Formula & Symmetry & Case & Theory & Remark & Result \\
\hline
zinc-blende ZnS & F$\bar{4}$3m & Cl interstitial & r2SCAN with HSE06 band edges & a lower state may be missing; the host's gap may be too narrow & transition level above valence band (+1/-1) 1.79 eV; transition level below conduction band (+1/-1) 1.58 eV \\
InAl3As4 & P-43m & Sn on In's site, an ordered alloy & DD-RSH-CAM & a less sure level; may be too deep; a charge may not be stable; this method missed its lab check & transition level above valence band (+1/0) 2.07 eV; transition level below conduction band (+1/0) 0.18 eV; transition level above valence band (0/-1) 2.17 eV; transition level below conduction band (0/-1) 0.09 eV \\
ceria (CeO$_{2}$) & - & substitutional Li on the Ce site & HSE06 & r2SCAN misplaces the host's 4f levels; the host's gap may be too narrow & transition level above valence band (+3/+1) 0.86 eV; transition level below conduction band (+3/+1) 2.77 eV; transition level above valence band (+1/0) 1.08 eV; transition level below conduction band (+1/0) 2.55 eV; transition level above valence band (0/-3) 1.75 eV; transition level below conduction band (0/-3) 1.87 eV \\
Mg$_{3}$CdTe$_{4}$ & P$\bar{4}$3m & substitutional Ti on the Mg site, ordered alloy & G0W0 from r2SCAN + r2SCAN+rVV10 relaxation energies & spin-orbit coupling matters here, and is left out; less sure for a partly filled d or f shell; the host's gap may be too narrow; a doubtful quasiparticle; not converged with the cell's size; not checked against measurements & transition level above valence band (+2/+1) 0.93 eV \\
beta-Si$_{3}$N$_{4}$ & - & substitutional Hf on the Si site adjacent to substitutional C on the Si site, most favourable atomic arrangement for each defect charge & DD-r2SCAN & not checked against measurements & transition level above valence band (0/-1) 3.97 eV; pressure coefficient of the transition level's height above the valence band (0/-1) 8 meV/GPa; pressure coefficient of the transition level's depth below the conduction band (0/-1) 6 meV/GPa \\
YAl$_{3}$N$_{4}$ & Cm & substitutional Mn on the Al site, chemically ordered alloy, 2a site, 4 N neighbors, mean bond length 1.95 Å & HSE06 & less sure for a partly filled d or f shell; the host's gap may be too narrow; this method missed its lab check & transition level above valence band (+3/+1) 0.47 eV; transition level below conduction band (+3/+1) 3.26 eV; transition level above valence band (+1/0) 0.85 eV; transition level below conduction band (+1/0) 2.88 eV; transition level above valence band (0/-1) 1.73 eV; transition level below conduction band (0/-1) 2.00 eV \\
4H-SiC & - & H interstitial adjacent to substitutional Mg on the Si site, k-type Si site, M = 2 μB (q = +1), M = 1 μB (q = 0), metastable structure at q = +1 & HISS & this method missed its lab check & transition level above valence band (+1/0) 0.40 eV; transition level below conduction band (+1/0) 3.28 eV \\
Al$_{7}$BN$_{8}$ & Cm & substitutional Pd on the B site, ordered alloy & DD-RSH-CAM & less sure for a partly filled d or f shell; a charge may not be stable & transition level above valence band (+2/+1) 0.22 eV; transition level below conduction band (+2/+1) 5.68 eV \\
HfSiO$_{4}$ & I4$_{1}$/amd & substitutional Sr on the Hf site & r2SCAN with HSE06 band edges + a polaron self-interaction correction & a charge may not be stable; the host's gap may be too narrow; the carriers probably lie mostly on the host's atoms & transition level above valence band (-1/-2) 1.37 eV; transition level below conduction band (-1/-2) 5.88 eV \\
alpha-As$_{2}$Se$_{3}$ & - & substitutional Cr on the As site, occupying 4e with 3 Se neighbours at an average 2.42 Å & DD-RSH-CAM & less sure for a partly filled d or f shell; this method missed its lab check & transition level above valence band (+1/0) 0.13 eV; transition level below conduction band (+1/0) 2.02 eV; transition level above valence band (0/-1) 0.97 eV; transition level below conduction band (0/-1) 1.19 eV \\
InAlP2 & P-4m2 & interstitial Mo & r2SCAN with HSE06 band edges & a lower state may be missing; less sure for a partly filled d or f shell; a charge may not be stable; an unsure finite-size correction & transition level above valence band (+3/+2) 0.12 eV; transition level below conduction band (+3/+2) 2.15 eV \\
cubic Sc2O3 & Ia-3 & Re on Sc's site, on the 8a site with 6 O neighbours at a mean 2.12 Å & r2SCAN with HSE06 band edges & spin-orbit coupling matters here, and is left out; less sure for a partly filled d or f shell; a charge may not be stable; the host's gap may be too narrow & transition level above valence band (0/-1) 5.02 eV; transition level below conduction band (0/-1) 0.67 eV; transition level above valence band (-1/-2) 5.13 eV; transition level below conduction band (-1/-2) 0.56 eV \\
single Ti atom adsorbed on a suspended 2H-MoTe$_{2}$ monolayer & - & - & HSE06 & the same atoms are lower as another defect; a charge is only barely stable; such values missed their lab check & transition level above valence band (+2/+1) 0.11 eV; transition level below conduction band (+2/+1) 1.46 eV; transition level relative to the vacuum level (+2/+1) -5.11 eV \\
BiSbTe3 & P2/m & C on Bi's site, an ordered alloy & r2SCAN+rVV10 with HSE06 band edges & an unsure finite-size correction; spin-orbit coupling matters here, and is left out; a charge may not be stable; this method missed its lab check & transition level above valence band (+1/0) 0.26 eV; transition level below conduction band (+1/0) 0.35 eV; transition level above valence band (0/-1) 0.43 eV; transition level below conduction band (0/-1) 0.17 eV \\
Zn$_{4}$SeS$_{3}$ & P$\bar{4}$3m & substitutional Gd on the Zn site, ordered alloy & r2SCAN with HSE06 band edges & a charge may not be stable; the host's gap may be too narrow; the carriers may be the host's own; this method missed its lab check; 4f levels left out & transition level above valence band (+1/-1) 2.98 eV; transition level below conduction band (+1/-1) 0.06 eV \\
Ru substitution at W paired with a neighbouring H adatom, free-standing 2D 2H-WSe$_{2}$ & - & - & rev-vdW-DF2 & the same atoms are lower as another defect; such values missed their lab check & transition level above valence band (+1/0) 0.60 eV; transition level below conduction band (+1/0) 1.00 eV; transition level relative to the vacuum level (+1/0) -4.72 eV; transition level above valence band (0/-1) 1.30 eV; transition level below conduction band (0/-1) 0.30 eV; transition level relative to the vacuum level (0/-1) -4.01 eV \\
MgAl$_{2}$O$_{4}$ spinel & Fd$\bar{3}$m & substitutional Ta on the Al site & G0W0 from r2SCAN + r2SCAN relaxation energies & spin-orbit coupling matters here, and is left out; less sure for a partly filled d or f shell; the host's gap may be too narrow; not converged with the cell's size; not checked against measurements & transition level above valence band (+2/+1) 4.81 eV \\
m-ZrO$_{2}$ & - & substitutional Pb on the Zr site, M$_{tot}$ = 1 μ_B at q = -1, M$_{tot}$ = 0 μ_B at q = -2 & HISS & one charge is never the lowest (negative U); this method missed its lab check & transition level above valence band (-1/-2) 3.46 eV; transition level below conduction band (-1/-2) 2.68 eV \\
monoclinic HfO2 & P21/c & S on O's site next to a vacancy of O, in its lowest form at each charge & r²SCAN & its two charges lie on unlike sites or axes; not checked against measurements & transition level above valence band (+2/+1) 3.47 eV; pressure coefficient of the transition level's height above the valence band (+2/+1) -40 meV/GPa; pressure coefficient of the transition level's depth below the conduction band (+2/+1) 45 meV/GPa \\
galena (PbS) & Fm-3m & interstitial Mo & r2SCAN+rVV10 with HSE06 band edges & a lower state may be missing; spin-orbit coupling matters here, and is left out; less sure for a partly filled d or f shell; a charge may not be stable; this method missed its lab check & transition level above valence band (+4/+3) 0.46 eV; transition level below conduction band (+4/+3) 0.34 eV; transition level above valence band (+3/+2) 0.62 eV; transition level below conduction band (+3/+2) 0.18 eV; transition level above valence band (+2/+1) 0.67 eV; transition level below conduction band (+2/+1) 0.13 eV \\
HfZrO4 & P21 & interstitial Fe, an ordered alloy & DD-RSH-CAM & a lower state may be missing; less sure for a partly filled d or f shell; a charge may not be stable; this method missed its lab check & transition level above valence band (+1/0) 5.48 eV; transition level below conduction band (+1/0) 1.24 eV; transition level above valence band (0/-1) 5.66 eV; transition level below conduction band (0/-1) 1.06 eV; transition level above valence band (-1/-2) 5.84 eV; transition level below conduction band (-1/-2) 0.88 eV \\
low quartz (SiO$_{2}$) & - & substitutional Sn on the Si site adjacent to substitutional Al on the Si site, M$_{tot}$ = 0 μ_B at q = -1, M$_{tot}$ = 1 μ_B at q = -2 & r²SCAN & the same atoms are lower as another defect; the pair isn't bound at some charges; this method missed its lab check & transition level above valence band (-1/-2) 6.28 eV; transition level below conduction band (-1/-2) 0.32 eV \\
rhombohedral LaAlO$_{3}$ & - & P interstitial & HSE06 & a lower state may be missing; r2SCAN misplaces the host's 4f levels; the host's gap may be too narrow; this method missed its lab check & transition level above valence band (+3/+1) 3.09 eV; transition level below conduction band (+3/+1) 2.39 eV; transition level above valence band (+1/-1) 3.74 eV; transition level below conduction band (+1/-1) 1.74 eV \\
zinc-blende GaP & F$\bar{4}$3m & substitutional Ag on the Ga site & r2SCAN with HSE06 band edges + a polaron self-interaction correction & less sure for a partly filled d or f shell; may be too deep & transition level above valence band (-1/-2) 1.14 eV; transition level below conduction band (-1/-2) 1.12 eV \\
an extra In atom in amorphous CaMgSi2O6 & - & mean over cells' lowest sites & r²SCAN & not checked against measurements; a learned potential made the glass & transition level above valence band (+3/+1) 2.07 eV; transition level above valence band (+1/0) 4.10 eV \\
GaAl$_{3}$P$_{4}$ & P$\bar{4}$3m & substitutional Ni on the Ga site, ordered alloy & HSE06 & less sure for a partly filled d or f shell; a charge may not be stable; this method missed its lab check & transition level above valence band (-1/-2) 2.01 eV; transition level below conduction band (-1/-2) 0.30 eV \\
free-standing 1T-SnS$_{2}$ monolayer with Ga replacing Sn beside a V_S & - & - & rev-vdW-DF2 & such values missed their lab check & transition level above valence band (+2/+1) -0.88 eV; transition level below conduction band (+2/+1) 2.36 eV; transition level relative to the vacuum level (+2/+1) -7.82 eV; transition level above valence band (+1/0) 1.09 eV; transition level below conduction band (+1/0) 0.40 eV; transition level relative to the vacuum level (+1/0) -5.86 eV \\
MgO & Fm$\bar{3}$m & substitutional Na on the Mg site adjacent to substitutional Li on the Mg site, most favourable atomic arrangement for each defect charge & DD-r2SCAN & the pair may not be bound; not checked against measurements & transition level above valence band (-1/-2) 2.12 eV; pressure coefficient of the transition level's height above the valence band (-1/-2) 7 meV/GPa; pressure coefficient of the transition level's depth below the conduction band (-1/-2) 58 meV/GPa \\
ferroelectric LiNbO$_{3}$ & R3c & substitutional Pd on the Nb site & r2SCAN with HSE06 band edges & less sure for a partly filled d or f shell; a charge may not be stable; the host's gap is unsure & transition level above valence band (+2/+1) 1.23 eV; transition level below conduction band (+2/+1) 3.80 eV; transition level above valence band (-1/-2) 3.16 eV; transition level below conduction band (-1/-2) 1.87 eV; transition level above valence band (-2/-3) 3.30 eV; transition level below conduction band (-2/-3) 1.73 eV \\
InAl$_{3}$P$_{4}$ & P$\bar{4}$3m & substitutional Ir on the Al site, ordered alloy & DD-RSH-CAM & spin-orbit coupling matters here, and is left out; less sure for a partly filled d or f shell; a charge may not be stable & transition level above valence band (-1/-2) 2.27 eV; transition level below conduction band (-1/-2) 0.28 eV \\
single Ag impurity atom in glassy SiOₓ with x = 1.5 & - & averaged over the lowest-energy site in each cell & PBEsol on r2SCAN geometries & not checked against measurements; the glass is a bond-switching model; charge or spin leaves the guest in some cells & transition level above valence band (+1/0) 1.05 eV; transition level above valence band (0/-1) 1.78 eV \\
Cu2O & Pn-3m & Sc on Cu's site & r2SCAN with HSE06 band edges & spin-orbit coupling matters here, and is left out; less sure for a partly filled d or f shell & transition level above valence band (+2/+1) 1.51 eV; transition level below conduction band (+2/+1) 0.52 eV \\